Computed values

When Be diffusion along the Σ5 (210)[001] symmetric tilt grain boundary in fcc Rh is calculated with PBEsol (remark: the same calculation in r2SCAN missed its lab check), the beryllium interstitial or interstitialcy migration barrier in the [001] direction is 1.84 eV and the beryllium interstitial or interstitialcy migration barrier in the [1-20] direction is 2.56 eV.